DFT-PBEsol run on tetragonal HgAg2SiSe4(100) (space group I-42m, no. 121), 11.7 Å film finished: electron affinity = 4.94 eV
BEEF-vdW run on orthorhombic GeO2 (germanium oxide) (space group Pna2_1, no. 33), (010) slab, 10.8 Å film finished: electron affinity = 5.86 eV
DFT-HSE06 run on Sr3Pd2As3 (space group Cmcm), (110) surface, 8.1 Å film finished: electron affinity = 3.20 eV
DFT (LDA) run on monoclinic calcium bismuth oxide (CaBiO3) (space group P2_1/c, no. 14), (010) slab, 12.0 Å film finished: electron affinity = 3.89 eV